Crystal & Theory & Remark & Result \\
\hline
CdS/Hg$_{0.3125}$Mg$_{0.6875}$S$_{0.875}$Te$_{0.125}$ heterojunction grown on InP(001) & HSE06 + SOC & - & electron barrier from the first layer into the second 0.276 eV; hole barrier from the first layer into the second -0.288 eV; calculated first layer's gap 2.092 eV; calculated second layer's gap 2.080 eV \\
amorphous SiO$_{2}$–CuSr interface & r2SCAN meta-GGA & a learned potential made the glass & effective work function 2.807 eV; work function of the parted electrode 2.531 eV \\
Y$_{2}$BiO$_{2}$(103) [I4/mmm]/LaCuO$_{2}$(01-12) [R-3m] & r²SCAN+rVV10 with HSE06 band edges & this method failed a lab check: a barrier's change between two metals on one substrate & electron barrier 2.01 eV; hole barrier 1.81 eV \\
amorphous SiO$_{2}$/largely crystalline HfO$_{2}$ with a mixed oxide layer of 75% Sn and 25% C & r²SCAN with HSE06's opening & a learned potential made the glass & calculated slab gap 3.706 eV \\
Ta(110) on GaN(10−10) (wurtzite structure) & r²SCAN+rVV10 with HSE06 band edges & - & electron barrier 1.11 eV \\
Se(10-10) [P3$_{1}$21] on a GeO$_{2}$(101) [P4$_{2}$/mnm] substrate & r²SCAN+rVV10 & - & work of separation 0.42 J/m²; shortest distance across 2.80 Å; interface dipole -0.84 eV \\
LaPd$_{5}$ in contact with Si(100) & r²SCAN with HSE06 band edges & this method failed its lab check & electron barrier 0.50 eV; hole barrier 0.62 eV \\
RbHgF$_{3}$(110) [Pm-3m] on a SrNb$_{2}$O$_{6}$(010) [P2$_{1}$/c] substrate & r²SCAN+rVV10 & - & work of separation 1.23 J/m²; shortest distance across 2.09 Å; interface dipole -0.41 eV \\
ZrVSi in contact with ZnO(10-10) & r2SCAN meta-GGA & - & interface energy -2.42 J/m² \\
Zr$_{3}$Ir in contact with ZnO(0001) & r2SCAN meta-GGA & - & interface energy -5.66 J/m² \\
TaN(11-20) [P-6m2]/MgSiN$_{2}$(010) [Pna2$_{1}$] & r²SCAN+rVV10 with HSE06 band edges & this method failed a lab check: a barrier's change between two metals on one substrate & electron barrier 3.48 eV; hole barrier 2.11 eV \\
Mo(110)/Pd-terminated PdCoO$_{2}$(0001) & r²SCAN+rVV10 & - & spacing 2.20 Å \\
WO$_{3}$(001) [P4/nmm]/SiGe(110) [F-43m] stack & r²SCAN+rVV10 with HSE06 band edges & - & valence offset (film less substrate) -2.27 eV; conduction offset (film less substrate) -1.61 eV \\
amorphous Dy$_{0.7}$Si$_{0.3}$O$_{1.65}$/4H-SiC insulator-semiconductor interface & dielectric-dependent PBE0 & a learned potential made the glass; 4f levels left out & calculated insulator gap 6.506 eV \\
LaOs2 on Si(001) & r²SCAN with HSE06 band edges & this method failed its lab check & electron barrier 0.23 eV; hole barrier 0.89 eV \\
tetragonal K₂PtCl₄(100) grown on orthorhombic Ag₂O₃(110) & r²SCAN+rVV10 & - & work of separation 0.51 J/m²; shortest distance across 2.53 Å; interface dipole -2.62 eV \\
P63/mmc MnBi(10-10) on Immm K2PtS2(001) & r²SCAN+rVV10 & this method failed a lab check: work of separation & work of separation 0.40 J/m² \\
NbIr in contact with AlGaSb$_{2}$(001) & r2SCAN meta-GGA & - & interface energy 0.36 J/m² \\
PdGa in contact with H-terminated diamond(111) & r2SCAN meta-GGA & - & interface energy 0.20 J/m² \\
Au$_{5}$Sn in contact with Ge(100) & r2SCAN meta-GGA & - & interface energy 0.35 J/m² \\
Bi in contact with Ga$_{2}$AsSb(001) & r²SCAN with HSE06 band edges & this method failed a lab check: a barrier's change between two contacts on one III–V crystal; this method failed a lab check: a barrier's change between two nitrides or other such compounds on Si or Ge & electron barrier 0.02 eV; hole barrier 0.40 eV \\
β-(Al$_{x}$Ga$_{1-x}$)$_{2}$O$_{3}$ (x = 0.25)/β-Al$_{0.75}$In$_{0.5}$Ga$_{0.75}$O$_{3}$ heterojunction grown on β-Al$_{0.5}$Ga$_{1.5}$O$_{3}$(010) & a dielectric-dependent hybrid + SOC & this method failed a lab check: barrier for holes & hole barrier from the first layer into the second -0.039 eV \\
MoSe$_{2}$/HfS$_{2}$ vdW heterojunction & r²SCAN+rVV10 with HSE06 band edges & this method failed a lab check: barrier for holes & hole barrier from the lower sheet into the upper -1.231 eV \\
Fm-3m Co2MnAl(110) on F-43m BP(110) & r²SCAN+rVV10 & this method failed a lab check: work of separation & work of separation 3.19 J/m² \\